According to r²SCAN, InP: the InP(110) surface with 2 O and 4 H added, and 1 P removed, structure 96f655 has a total energy change from the initial state of -0.54 eV.
According to our DFT code and PySCF (periodic CASCI), K2NaGaF6:Cr³⁺ under a pressure of 1 GPa has a ⁴A_2 → ²E transition energy of 1.958 eV, a ⁴T_2 absorption band maximum of 1.879 eV and a hν_em of 1.501 eV.
According to VASP (PBEsol), WS2, doped with 10^15.6 cm⁻³ Ti, grown at 900 °C with anion share 0 has a base-10 logarithm of the hole concentration per cm³ of 15.44 and a supersaturation in energy terms of -0.483 eV.
According to our DFT code (PBE), Pt/Rh(111) under +1% strain has a lowest ΔE for place exchange with the second layer of 0.29 eV, an offset of OH above the linear scaling relation of 0.13 eV, an overpotential for oxygen electroreduction of 0.609 V and an electrode potential for dissolution of 1.33 V.
According to r²SCAN, Cd3(PO4)2 in R-3m has a calculated smallest direct band-gap energy E_g,dir of 2.95 eV.
According to r²SCAN, the H_i defect in DyCo3B2 in P6/mmm (remark: 4f moments left out) has a binding energy of an extra hydrogen atom to the host lattice of -0.20 eV, a partial atomic volume of a single added H atom of 3.3 Å3 and a net spin moment change of the simulation cell after inserting one hydrogen atom of 0.07 μB.
At the r2SCAN+rVV10 level, Na2BaSnTe4 in I-42m shows a density of 5.06 g/cm³, an energy above the convex hull of competing phases of -7 meV atom⁻¹ and a cohesive energy per atom of 3.31 eV atom⁻¹.
According to r²SCAN, BiHg2F7 in Cc has a V/N of 14 Å³/atom.
At the r²SCAN level, SiC: 4H-SiC with 1 C, 2 N and 1 P added, and 3 Si removed, structure 66b968 shows a total energy change from the initial state of -1.71 eV.
At the r²SCAN level, SrAlH4I in P-1 shows a magnetic moment of 0.0 μB/atom.
At the r²SCAN level, Be3Te2IBr in I-42d shows a density of 4.60 g/cm³, an energy above the convex hull of competing phases of 26 meV atom⁻¹ and a cohesive energy per atom of 3.28 eV atom⁻¹.
According to r2SCAN+rVV10, CaThAsI3 in P21/m has a magnetic moment of 0.0 μB/atom.